First-principles data

Compound	Symmetry	Case	Functional	Result
antiperovskite Mn3AlN	-	carbon dopant on a nitrogen site, 25% C	DFT (PBEsol)	density of states within about 0.4 eV of the Fermi level 0.779 states/eV per atom; spin polarisation near the Fermi level -20.27 %; net spin moment of the cell 11.62 μB; largest spin moment on one atom 1.052 μB
Ta5V	P2/m, no. 10	-	DFT (PBEsol)	density of states within about 0.4 eV of the Fermi level 1.337 states/eV per atom
TaW2Si6	C2/m	-	DFT (PBE)	density of states within about 0.4 eV of the Fermi level 0.228 states/eV per atom
ordered Zr0.25Ti0.75Si	Pm, no. 6	-	DFT-LDA	density of states within about 0.4 eV of the Fermi level 0.409 states/eV per atom